| Formula | Symmetry | Theory | Absorption of a small sphere in water (400 to 700 nm) [μm²/μm³] | Absorption of a small sphere in water (700 to 1350 nm) [μm²/μm³] |
|---|---|---|---|---|
| tetragonal CaMgPt2Al | I-4m2, No. 119 | r2SCAN | 25 | 5.9 |
| cubic Laves phase TiBe2 | - | r2SCAN | 16 | 5.5 |
| tetragonal SrRhZn | P4/nmm, No. 129 | r2SCAN | 21 | 9.5 |
| monoclinic AgAu4Sn | C2/m, No. 12 | r2SCAN | 20 | 2.6 |